formula  space group  case  functional  remark  result
β-gallium oxide  C2/m  (C_O + Ca_Ga) complex, charge state 0, S = 1/2, at the O site coordinated by 3 Ga (mean bond length 1.91 Å) and the Ga site coordinated by 6 O (mean bond length 2.00 Å), approximately C1 symmetry  r2SCAN on HSE06 geometries  -  total carbon spin population 0.71 electrons; total calcium spin population 0.04 electrons; total gallium spin population 0.03 electrons; total oxygen spin population 0.22 electrons
alpha-quartz SiO2  P3221  S on O's site next to a vacancy of Si, charge -1, spin 1/2, about C1 symmetry  HSE06  this charge is never the stable one  total oxygen spin population 0.41 electrons; total sulfur spin population 0.56 electrons; total silicon spin population 0.03 electrons
molybdenum disilicide  I4/mmm  phosphorus trapped by the silicon vacancy, 5 Mo and 9 Si around the phosphorus atom  r2SCAN  -  lowest of the three local vibrational mode energies of P (host atoms fixed) 37 meV; ħω_2 of P in the frozen host (ω_1 ≤ ω_2 ≤ ω_3) 37 meV; ħω_max of the three P modes (fixed host) 40 meV
F-terminated Ge(110) with one F per top-layer Ge atom  -  etch step (*Ge)(*GeF)2GeF + NH3(g) → (*Ge)(*GeF)2Ge(NH2) + HF(g) (NH3 replacing F), 1.36 nm² supercell  r2SCAN+rVV10  -  Ge-N distance of the newly formed bond in the product 1.82 Å
monoclinic zirconia  -  point defect Ru_Zr, charge +1, spin 3/2, about C1 symmetry, nucleus: O with 1 Ru at 2.04 Å and 3 Zr at 2.21 to 2.51 Å, 2.04 Å from the atom with the most spin  DD-PBE0 on HSE06 geometries  -  ¹⁷O isotropic hyperfine coupling constant -3.46 MHz; ¹⁷O dipolar hyperfine coupling T (A∥ = a_iso + 2T) 3.45 MHz; ¹⁷O quadrupole coupling constant -3.69 MHz; local spin population from Voronoi analysis 0.106 electrons
HfO2  Pca21  Sc on Hf's site, charge 0, spin 1/2, about C1 symmetry, nucleus: O with 3 Hf at 2.04 to 2.16 Å, 2.74 Å from the atom with the most spin  DD-PBE0 on HSE06 geometries  a lower, rearranged state exists; the electron may be partly the host's own  ¹⁷O isotropic hyperfine coupling constant -5.01 MHz; ¹⁷O dipolar hyperfine coupling T (A∥ = a_iso + 2T) -4.95 MHz; ¹⁷O quadrupole coupling constant 2.34 MHz; local spin population from Voronoi analysis 0.026 electrons
bare Ru(0001) surface  -  band of the symmetric C-H stretch of CH3 bonded to Al (one mode per cell) at the reacting site after the step AlMe3 → AlMe2* + Me*, 1.0 nm² surface cell  r2SCAN+rVV10  such values missed their lab check in r2SCAN+rVV10; the product may have lower forms  harm. freq. 3000 1/cm; Morse-estimated fundamental ν_01 2871 1/cm; harmonic wavenumber with deuterium substituted for hydrogen 2153 1/cm
Pca2_1 ZrO2(001) ferroelectric capacitor with CoAl(110) top and bottom electrodes in short circuit  -  monodomain ferroelectric 8 cation layers thick, CsCl-phase CoAl strained to be commensurate with it, sharp interfaces, zero of polarization at cubic fluorite  r2SCAN+rVV10  the same calculation in HSE06 missed its lab check; the electrode is strained by up to 6.5%; sensitive to spin  n-type SBH (polarization away from the interface) 1.12 eV; Φ_n (P pointing toward the interface) 2.24 eV; Φ_p (P pointing toward the interface) 2.18 eV
the reaction SiH2I2* → SiHI2* + H* on Si-terminated NbSi2(10-12) precovered with 7.8 CH3O per nm²  -  1.53 nm² cell  harmonic transition-state theory on optB88-vdW//rev-vdW-DF2  the same calculation in rev-vdW-DF2 missed its lab check on clean surfaces' barriers; the barrier may be too high, as the path starts above the reactants' lowest state; the surface itself rearranges; the layer rearranges into a higher form than its reference, and a lower one may exist; the barrier may be too low, as DFT didn't follow the whole path  log10 of the probability of reaction per impinging gas molecule at 300 °C, provided the layer does not block it -11.4
InGaZnO4 in a low-density amorphous state at 5.24 g/cm³  -  O atom (neighbours Ga at 1.87 Å (which has 4 O), In at 2.03 Å (5 O), In at 2.19 Å (5 O); 2.39 Å from the defect) at an O vacancy (charge +2; the missing O was bonded to 1 In and 2 Zn; nearest metals Zn at 2.2 Å, In at 2.4 Å, Zn at 3.0 Å, Ga at 3.1 Å and Ga at 3.2 Å)  r2SCAN with a full core hole  such values missed their lab check; a learned potential made the glass  O K-edge absorption onset shift relative to the same atom without the defect -0.94 eV; O K-edge XAS spectral centroid relative to that of the same atom in the absence of the defect -0.36 eV
aluminum nitride  -  (Ga_Al + Va_N) complex, charge +2, spin 1/2, about Cs symmetry, nucleus: Al with 3 N at 1.83 to 1.84 Å, 3.39 Å from the atom with the most spin, mean of 2 alike  HSE06  -  e²qQ/h of ²⁷Al 24.9 MHz; quadrupolar asymmetry parameter η_Q 0.11; local spin population from Voronoi analysis 0.185 electrons; atomic s spin population ρ_s (PAW sphere) 0.005 electrons; p-orbital spin population in the atom's PAW sphere 0.024 electrons; N_d↑ − N_d↓ in the atom's PAW sphere 0.006 electrons
decomposition of chemisorbed or physisorbed AlH3F to surface-bound AlH3 and F on Al/Ru-terminated RuAl(110)  -  -  r2SCAN+rVV10//rev-vdW-DF2  the same calculation in rev-vdW-DF2 missed its lab check; the slab's lower magnetic state isn't used; the top lies below the separated reactants or products  E_a from the adsorbed reactant 0.39 eV
InGaZnO4 (space group R3m) with 6.25% W substitution on the Ga sublattice (7.7×10²⁰ cm⁻³)  -  Ga and Zn in separate layers, periodic neutral dopants, undoped r2SCAN lattice, site symmetry 3m, no SOC  LAK on r2SCAN geometries  not checked against measurements; another form is close in energy, and other methods may prefer it  electron Fermi energy referenced to the conduction band edge 0.951 eV
nickel monosilicide  Pnma  Mo randomly substituted for Ni, Ni-site fraction 12%, overall site fraction 6.2/100  r2SCAN on PBEsol geometries  a cell changed shape, which a film might not allow  N(E_F) 0.31 states/(eV atom)
Hf(NH)F* + H* → Hf(NH)* + HF* on HfN(100) (Hf/N termination)  -  -  harmonic transition-state theory on RPBE//rev-vdW-DF2  freeing the products takes more than this barrier; the path's real top is probably higher; a lower minimum lies just before the saddle; only an estimate, as no saddle converged; a reactant or product has no intact minimum  log10 of the site-normalized forward rate constant in s⁻¹ at unit coverages, 200 °C -17.9; log10 of the site-normalized forward rate constant in s⁻¹ at unit coverages, 300 °C -12.5; log10 of the site-normalized forward rate constant in s⁻¹ at unit coverages, 400 °C -8.6
Os  P63/mmc  La on Os's site  optB86b-vdW on r2SCAN geometries  not checked against measurements; may not be converged with the cell's size  La defect formation energy (reference: elemental bulk La) 4.29 eV
amorphous In-Zn oxide (In:Zn = 1:2)  -  In atom (with a share of the trapped electrons; neighbours O at 2.13, 2.15, 2.31 and 2.49 Å; nearest metal Zn at 2.71 Å; 1.71 Å from the defect) at an O vacancy with one H 3.9 Å away (charge -1; as H on metal; the missing O was bonded to 1 In and 3 Zn; the metals nearest to the vacant site are In at 1.7 Å, Zn at 1.8 Å, In at 2.4 Å, In at 2.5 Å and Zn at 3.2 Å)  HSE06 ΔSCF on r2SCAN geometries  not checked against measurements; a learned potential made the glass; it may ionize in a larger cell; metals trap two of the electrons, and in HSE06 such forms are almost never as stable as charge +1; includes a lasting rearrangement of the glass; without the cell's charged background, about 0.2 eV higher per unit of positive charge  ΔE_B(In 3d) with respect to the pristine-film In average -0.14 eV
Si0.5Ge0.5(100) (2×1) reconstruction with one F on each atom of the dimers  -  etch step (*Ge)2(*SiF)GeF + HF(g) → (*Ge)2GeF2 + *SiHF (HF breaking the Ge-Si dimer bond), 1.22 nm² supercell  rev-vdW-DF2//r2SCAN+rVV10  not checked against measurements; one random arrangement of the alloy  energy of adsorption before the reaction step (negative if bound) -0.49 eV
initially bare Al(100), then modified (added F: 9.4 per nm²)  -  recoil ejection of F from the surface, kick along the outward normal to the F atom, which has 1 F-Al bond to the surface and is outermost, 1.27 nm² cell at 0 K, one trajectory after a recoil of 8.417 eV  r2SCAN molecular dynamics  -  normal component of the F kinetic energy after 6.05 fs 6.67 eV; normal component of the F kinetic energy after 13.16 fs 4.44 eV; normal component of the F kinetic energy after 20.34 fs 2.98 eV; normal component of the F kinetic energy after 31.04 fs 1.83 eV; normal component of the F kinetic energy after 44.13 fs 1.26 eV
silicon (111) surface, initially bare with a (2×2) adatom and rest-atom structure, with 10.4 × 10¹⁴ Br atoms/cm² adsorbed  -  reaction 1/2 Br2(g) → Br(surface), 1.53 nm² supercell  HSE06//r2SCAN+rVV10  r2SCAN+rVV10 missed its lab check on metals; a rebuilt layer, which a real surface needn't reach  mean differential reaction energy over the range from zero to this coverage -1.83 eV; incremental reaction energy, averaged from 7.8 per nm² up to this coverage -0.93 eV
V_O near the SiO2/GaN interface on the polar faces of GaN  -  1.1 Å into the amorphous SiO2 from interface 2, the N face, (000-1), of GaN against SiO2, total charge 0, reaction: Si-Si + HF → Si-F + H-Si  HISS  one path at one site in one model; more than one step, with one saddle converged; not checked against measurements  energy at the top of the minimum-energy path relative to the unreacted neutral site and isolated HF 1.81 eV
(10-10) facet of LaCl3  -  ligand transfer Cl* + Sn(acac)2 → acac* + SnCl(acac), which hands acac to a top La atom (originally bonded to 8 Cl), 1.96 nm² supercell  transition-state theory on HSE06-D3(BJ)//r2SCAN+rVV10  r2SCAN+rVV10 missed its lab check on barriers; the products lie above the transition state  log10 k (k in s⁻¹) at 150 °C, starting from an intermediate 9.1; log10 k (k in s⁻¹) at 250 °C, starting from an intermediate 9.7; log10 k (k in s⁻¹) at 350 °C, starting from an intermediate 10.2
AlSb (space group F-43m) doped with 5.4×10²⁰ cm⁻³ Ge occupying 3.12% of the Al sublattice  -  regular array of uncharged dopant atoms, r2SCAN+rVV10-optimized cell of the undoped host, spin-orbit effects omitted  LAK on r2SCAN geometries  not checked against measurements  doping-induced valence band edge shift (aligned at the host cores) -0.016 eV; valence-band-edge spectral weight after doping 99 %; Ge share of the VB edge 0.7 %; E_v(minority spin) − E_v(majority spin) 0.013 eV; E_C(doped) − E_C(undoped) with the host cores aligned 0.013 eV; Bloch character retained by the conduction band edge 83 %
α-alumina  R-3c  (Ca_Al + La_Al) complex, charge -1, atom: Al with 6 O at 1.78 to 2.04 Å, 3.0 Å from the defect  r2SCAN  -  net Bader charge on Al in the ground state 2.51 e; change in Al Bader charge relative to the perfect crystal 0.00 e
aluminum-doped HfO2, monoclinic P21/c polymorph, 12.5% cation-site substitution, 3.12% of O sites vacant as compensation  -  epitaxial constraint: polar phase (001), biaxial strain -2%, orientation of lowest energy for this phase, 1 SQS, Hf28Al4O62  PBEsol  not checked against measurements; a more distorted form of the stress-free polar phase is lower  energy above the polar Pca2_1 film -78.1 meV per formula unit
reaction Rh(hfac)(CO)2* + O* → Rh(hfac)(CO)* + CO2* on Rh(111) precovered with 7.6 O per nm²  -  1.57 nm² cell, hfac: hexafluoroacetylacetonate  rev-vdW-DF2  this method missed its lab check on clean surfaces' barriers; the layer rearranges into a higher form than its reference, and a lower one may exist; the layer has a lower arrangement that the search missed; the search may have missed a lower arrangement of the layer; the barrier may be too low, as DFT didn't follow the whole path; DFT didn't follow the whole path  activation energy E_a (reference: reactants adsorbed separately) 1.30 eV
amorphous In-Ga-Zn oxide (In:Ga:Zn = 1:1:2)  -  O atom (bonded to 1 In and 3 Zn; 2.72 Å from the defect) at an O vacancy holding one H (charge -1; as H on metal; the missing O was bonded to 1 In and 3 Zn; nearest metals Zn at 1.7 Å, In at 1.8 Å, Zn at 2.2 Å, Zn at 2.5 Å and Zn at 3.5 Å)  LAK on r2SCAN geometries  such values missed their lab check; a learned potential made the glass; it may ionize in a larger cell; metals trap two of the electrons, and in HSE06 such forms are almost never as stable as charge +1  C_Q(¹⁷O) -1.55 MHz
monolayer MoSe2 with an adsorbed Ta_4 cluster  -  before reaction with the surface  PBEsol  the same calculation in r2SCAN+rVV10 missed its lab check; rests on an intact structure that is metastable against reacting with the surface; the program warned about an electronic state; the flat form isn't level  flat-lying to heaped or upright conversion energy -1.09 eV
Si3H8 adsorbed on Si-terminated PtSi(011) (axes b < a < c) with 6.3 Cl per nm² adsorbed beforehand  -  supercell area of 1.58 nm²  r2SCAN+rVV10//rev-vdW-DF2  the same calculation in rev-vdW-DF2 missed its lab check on clean surfaces  energy of adsorption (negative = exothermic) -0.37 eV; shift in adsorption energy vs. the clean surface (positive if weaker) 0.15 eV
β-Si3N4(0001) with 6.0 NH2 and 6.0 NH per nm²  -  band of the antisymmetric Si-N stretch of NH bonded to two Si (one mode per cell) at the reacting site after the step N-H* + MoCl5 → N-MoCl4* + HCl, 1.5 nm² cell  rev-vdW-DF2  such values missed their lab check in r2SCAN+rVV10; other bonds also changed, which the equation doesn't show; the product may have lower forms; less sure, as it couples to atoms that were held  harm. freq. 912 1/cm
the first transition state in the aqueous cleavage of the Ti-O bond of Ti(OH)2F-OTi(OH)3 (a cluster model of TiO2) by HF with H3O⁺  -  3 further explicit waters, etchant at 1 mol/L, its parts already together, a path on which the metal first binds the new group; at this point: Ti-F forms and H transfer  B3LYP-D4/C-PCM  -  Ti–O_LG distance (LG: leaving group) 1.843 Å; imaginary-mode frequency ν_i (magnitude) 120 1/cm; length of the partially formed Ti-F bond 2.400 Å; ∠(forming bond, bond to LG) 82 degrees
Sn adatom at a close-packed Nb(110) step  -  -  r2SCAN+rVV10  this method missed its lab check on barriers; the slab's magnetism may be an artefact  step-edge diffusion barrier (hopping along the step's foot) 0.427 eV